Calculations on the (11-20) surface of VCrMo2N4 [P-3m1] (7.0 Å film) with revPBE (remark: doubtful: it includes the strain energy of another functional's geometry) yield an E_surf of 2.25 J m-2. In the lab, Al2O3 (phase not stated) shows an electron affinity of 1 eV. Calculations on alumina (010) [#60] (4.8 Å film) with optB88-vdW yield an electron affinity of 4.16 eV. In the lab, SnS2 (P-3m1) shows an ionisation energy of 6.44 eV (single crystal, 300 K, slight surface contamination, possible band bending, XPS). With HSEsol, we obtain for a freestanding sheet of 4H-tin disulfide [#186] (4 layers) (remark: doubtful) an IP of 7.22 eV. With GGA-PBE, we obtain for a neutral aluminum monovacancy (site 3 of 4) in InAlP₂ [#160] (48-atom cell, from the pure elements) a defect formation energy of 4.87 eV. With PBE0@PBE, we obtain for a film with its surfaces parallel to the (112̄0) planes of cesium magnesium chloride (about 7 Å thick (on the ordered crystal's own axes)) a theoretical E_gap of 6.74 eV. With SevenNet-0 (machine-learned potential), we obtain for a neutral platinum monovacancy in PtSTe [#156] (27-atom cell, from the pure elements) (remark: doubtful: it includes the strain energy of another functional's geometry) a defect formation energy of 0.61 eV. With GGA-PBEsol, we obtain for a substitutional platinum impurity at the nickel site (site 1 of 3) in PdNi₃Si₄ [#6] (8.33% Pt) a DOS within ~0.4 eV of EF of 0.295 states/eV per atom. Calculations on a freestanding sheet of 1T-hafnium disulfide [#164] (2 layers) with MS2 yield an electron affinity of 5.23 eV. With r²SCAN, we obtain for the (100) surface of MnFe6 [C2/m] (13.1 Å film) a DOS within ~0.2 eV of EF of 0.772 states/eV per atom, a spin polarisation in the vicinity of the Fermi level of -10.85 % and a max. atomic spin moment ms of 2.933 μB. Calculations on a (010)-oriented surface of sinoite (disilicon dinitride oxide) (8.3 Å film) with r²SCAN yield an IP of 6.75 eV. With GGA-PBEsol, we obtain for Li₂AgAl (110) [#216] (11.0 Å film) an average distance from each atom to its closest neighbor of 2.630 Å, a slab thickness between the outermost nuclei of 9.020 Å and a shortest interatomic distance of 2.579 Å. Calculations on a freestanding sheet of WSSe [#160] (1 layer) with PBE+rVV10L (remark: doubtful) yield an IP of 5.07 eV. With GGA-PBEsol, we obtain for the (100) surface of Ru5Rh [C2/m] (6.5 Å film) an E_surf of 2.85 J m-2. With r²SCAN, we obtain for iron distannide (101) [#140] (8.1 Å film) (remark: not the ground state; doubtful) a work function φ of 4.21 eV. With DFT-LDA, we obtain for a neutral yttrium monovacancy in YSc₂InN₄ [#160] (32-atom cell) (remark: doubtful) a net magnetic moment of the simulation cell (spin only) of 0.411 μB and a max. atomic spin moment ms of 0.187 μB. With GGA-PBE, we obtain for a freestanding sheet of platinum disulfide [#164] (3 layers) an IP of 5.41 eV. With GGA-PBEsol, we obtain for a substitutional antimony impurity at the silicon site in Ge₇Si [#31] (1 in 4) an energy of substitution of 0.60 eV. Calculations on a substitutional chromium impurity at the vanadium site (site 2 of 2) in TaNb₂V₂N₅ [#156] (16.7% Cr) with GGA-PBEsol (remark: doubtful) yield a cell length a of 2.857 Å, a c-axis lattice parameter of 13.81 Å, a ⟨d⟩ from the doped site to its 6 NNs of 2.088 Å and a relative change in mean atomic volume of -0.335 %. In experiments on Pd (Fm-3m), the bulk modulus is 193 GPa (compressibility). With GGA-PBEsol, we obtain for fcc palladium a K0 of 216 GPa. With GGA-PBEsol, we obtain for a substitutional silicon impurity at the arsenic site in niobium oxide arsenate [#129] (1 in 4) an energy of substitution of -3.11 eV. Calculations on ZnNiTe₂ (101̄0) [#164] (7.3 Å film) with PET-OMat-S (machine-learned potential) yield an E_surf of 0.20 J m-2. Calculations on a substitutional copper impurity at the mercury site in CdHg₂Te₃ [#5] (1 in 8) with r²SCAN yield an energy of substitution of 0.92 eV. With GGA-PBE, we obtain for a neutral silicon monovacancy (13-fold site) in Ru₅Si₃ [#55] (32-atom cell) a DOS within ~0.4 eV of EF of 0.820 states/eV per atom. When SiC (phase not stated) is measured, the mean surface energy is 2.8 J/m² (ceramic). With non-SCC DFTB (tight binding), we obtain for the (11-20) surface of SiC [R-3m] (7.7 Å film) an E_surf of 2.37 J m-2. Calculations on a sheet of ZnI2O6 [P3] (2 layers) with HSE06@PBE (remark: doubtful) yield an electron affinity of 1.93 eV. Experimentally, NbN (phase not stated) has a work function of 3.92 eV. With GGA-PBEsol, we obtain for WC-type niobium nitride (112̄0) (8.9 Å film) a work function φ of 4.13 eV. Calculations on K₄BePAs [#160] with GGA-PBE yield a cell length a of 5.663 Å and a c-axis lattice parameter of 25.67 Å. Calculations on a freestanding sheet of 2H-tungsten ditelluride [#194] (1 layer) with rVV10 yield an IP of 4.76 eV. With WC, we obtain for a substitutional iron impurity at the ruthenium site in orthorhombic ruthenium ditelluride (1 in 8) (remark: doubtful: it includes the strain energy of another functional's geometry) an energy of substitution of 0.61 eV. With SevenNet-0 (machine-learned potential), we obtain for a substitutional manganese impurity in hcp aluminum [#194] (1 in 48) an energy of substitution of -0.89 eV. Measurements on AlPO4 (phase not stated) find a density of 2.56 g/cm³ (296 K). With GGA-PBEsol, we obtain for AlPO4 [I-4] a cell length a of 5.020 Å, a c-axis lattice parameter of 7.427 Å, a density of 2.164 g/cm³, an average distance from each atom to its closest neighbor of 1.579 Å and an avg. distance from P to its 4 NNs of 1.543 Å. Calculations on a film with its surfaces parallel to the (101) planes of PtPd (about 14 Å thick ({111} on the underlying cubic axes), with Au for the outermost Pt) with GGA-PBE yield a DOS within ~0.2 eV of EF of 1.650 states/eV per atom.